Simulation summary

| crystal | symmetry | system | theory | remark | result |
|---|---|---|---|---|---|
| RuNiSn4 | R-3m | - | PET-OMat-S (machine-learned potential) | - | E_f -0.1 eV per atom |
| CoCu | Pm-3m | - | EAM (force field) | - | elastic stiffness coefficient c11 116.6 GPa; elastic stiffness coefficient c12 131.8 GPa; elastic stiffness coefficient c44 102.7 GPa |
| Sr2Cu | Pnnm | fixed Sr2Au cell | r2SCAN | - | average nearest-neighbor distance 3.115 angstrom; ⟨dNN⟩ (Cu site, 6-fold coordination) 3.124 angstrom |
| MnFePt | Imm2 | on the lattice of MnFeNi | EV93 | doubtful: the run may have ended in a false, metastable or unconverged electronic or spin state | DOS near EF (about ±0.2 eV) 1.171 states/eV per atom; average electron speed at the Fermi level 3.274 10⁵ m/s; spin polarisation in the vicinity of the Fermi level -2.90 %; maximum atom-resolved spin moment 0.446 Bohr magnetons |
| Ag3Tl2BiO6 | C2/m | - | r2SCAN+D4 | doubtful: the cell and its end members may not have kept one structure | mixing energy relative to AgTlO2 and AgBiO2 in the R-3m structure -25.51 meV per atom |
| ZrAuCu4 | F-43m | biaxially strained by +1.6% in the (111) plane, cell otherwise fixed | PET-MAD-S 1.6 (machine-learned potential) | without LO-TO splitting | top zone-centre optical mode 316 cm^-1 |
| HgZn2Te3 | C2 | - | PBEsol | - | lowest q = 0 optical phonon frequency ν_opt (minus sign if imaginary) 31.57 cm^-1 |
| Hf3MoN | Pm-3m | - | SevenNet-0 (machine-learned potential) | - | E_f -0.7 eV per atom |
| Ga7Al | Fm-3m | - | LAK | - | E_f 0.2 eV per atom |
| Y2AgAu | Fm-3m | - | PET-OMAD-S (machine-learned potential) | - | transverse wave speed cT in a polycrystalline solid 1.865 km s⁻¹; Debye temperature (elastic) 220.3 K |
| NbReMo2Se8 | Pmm2 | - | rVV10 | - | average volume per atom 21 A^3/atom |
| Y4HfRu | P4/mmm | - | HSE06 | - | DOS near EF (about ±0.2 eV) 0.828 states/eV per atom |
| PtCu2Al | F-43m | - | LAK | - | E_f -0.5 eV per atom |
| MgY3C | Pm-3m | - | HSE06 | - | lowest q = 0 optical phonon frequency ν_opt (minus sign if imaginary) 112.2 cm^-1 |
| Fe3SnAl2 | P4/mmm | - | HSE06 | - | theoretical E_gap 0.0 eV |
| Sc4NiCu3 | P4/mmm | - | r2SCAN | - | basal-plane resistivity due to electron-phonon scattering at 300 K 20.70 micro-ohm cm; phonon-limited resistivity along the c axis at 300 K 23.27 micro-ohm cm; electron-phonon mass enhancement parameter λ 0.445; electronic mean free path at T = 300 K 4.407 nm |
| Mg7Sn | Fm-3m | - | r2SCAN+D3(BJ)+SOC | doubtful: the k-mesh, or the interpolation on it, may be too coarse | DOS near EF (about ±0.2 eV) 0.431 states/eV per atom |
| Ta2WCO2 | Amm2 | - | HSE06 | - | theoretical E_gap 0.0 eV |
| CsLi2TeI | I4mm | - | r2SCAN0 | - | theoretical smallest valence-to-conduction band gap at the same k-point 4.597 eV |
| CdHgZn2Te4 | I-4 | - | PET-OMat-S (machine-learned potential) | - | lowest q = 0 optical phonon frequency ν_opt (minus sign if imaginary) 33.80 cm^-1; average lattice thermal conductivity at 300 K 2.077 W/mK; 300 K lattice thermal conductivity (LTC) transverse to the c axis 2.192 W/mK; lattice thermal conductivity in the c direction at 300 K 1.847 W/mK; mean κ_lat of the monoisotopic crystal at T = 300 K 2.095 W/mK |
| CdCuTeF | P4/nmm | - | HSE06 | without LO-TO splitting | top zone-centre optical mode 273 cm^-1 |
| In4Al3P4Sb3 | R3m | - | PBEsol | - | E_f -0.2 eV per atom |
| FrIrF6 | R-3 | - | r2SCAN | - | lowest q = 0 optical phonon frequency ν_opt (minus sign if imaginary) -142.1 cm^-1 |
| ZrTi | P-6m2 | periodic 1/1 multilayer | HSE06 | - | DOS near EF (about ±0.4 eV) 0.712 states/eV per atom |